Calculated properties

1. tetragonal MoSi$_{2}$ (I4/mmm), C11b structure, in shear on (011) along [100], other stresses relaxed: r2SCAN volume change (at 1.4% shear strain) 0.0 %, volume change (at 3.5% shear strain) 0.1 %, volume change (at 7% shear strain) 0.5 %, volume change (at 10.5% shear strain) 1.1 %, volume change (at 14% shear strain) 2.0 %
2. cubic Si (Fd-3m), in shear on (110) along [1-10], other stresses relaxed: r2SCAN volume change (at 21% shear strain) -1.5 %, volume change (at 24.5% shear strain) -2.1 %, volume change (at 28% shear strain) -3.0 %, volume change (at 31.5% shear strain) -3.9 %, volume change (at 35% shear strain) -5.0 %, volume change (at 38.5% shear strain) -6.2 %
3. AlN (P6$_{3}$mc), ordered alloy formed by replacing 1 out of every 2 Al atoms with Ga, wurtzite structure, neutral AlGaN2 cell of symmetry P3m1, Ga fills whole (0001) planes, in shear on (10-10) along [-12-10], other stresses relaxed: r2SCAN volume change (at 21% shear strain) -1.6 %, volume change (at 24.5% shear strain) -2.4 %, volume change (at 28% shear strain) -3.3 %, volume change (at 31.5% shear strain) -4.7 %
4. cubic C (Fd-3m), under a constant hydrostatic tension of 2 GPa, in tension along [100], other stresses relaxed, stress and strain counted from the hydrostatic state: r2SCAN volume change (at 30% tensile strain) 34.2 %, volume change (at 32.5% tensile strain) 38.1 %, volume change (at 35% tensile strain) 42.1 %, volume change (at 37.5% tensile strain) 46.2 %, volume change (at 40% tensile strain) 50.6 %, volume change (at 42.5% tensile strain) 54.7 %
5. GaAs (F-43m), ordered alloy with B on 1 of 8 Ga sites, neutral Ga7BAs8 cell of symmetry F-43m, in tension along [111], other stresses relaxed: r2SCAN volume change (at 1% tensile strain) 0.7 %, volume change (at 2.5% tensile strain) 1.7 %, volume change (at 5% tensile strain) 3.4 %, volume change (at 7.5% tensile strain) 5.4 %, volume change (at 8.8% tensile strain) 6.3 %, volume change (at 10% tensile strain) 7.4 %
6. hexagonal GaN (P6$_{3}$mc), wurtzite structure, in shear on (11-22) along [-1-123], other stresses relaxed: r2SCAN volume change (at 21% shear strain) -1.0 %, volume change (at 24.5% shear strain) -1.6 %, volume change (at 28% shear strain) -2.2 %, volume change (at 29.8% shear strain) -2.6 %, volume change (at 31.5% shear strain) -3.1 %
7. cubic Rh (Fm-3m), in compression along [111], other stresses relaxed: r2SCAN (remark: run without spin, though a magnetic state lies lower at the highest stress; past the first instability in r2SCAN) volume change (at 17% compressive strain) -0.1 %, volume change (at 18% compressive strain) 2.7 %
8. CaF2 (Fm-3m), fluorite-type structure, in tension along [100], other stresses relaxed: r2SCAN (remark: past the first instability in r2SCAN) volume change (at 12.5% tensile strain) 7.8 %, volume change (at 15% tensile strain) 9.6 %, volume change (at 17.5% tensile strain) 11.6 %, volume change (at 20% tensile strain) 13.7 %, volume change (at 22.5% tensile strain) 15.8 %, volume change (at 25% tensile strain) 18.1 %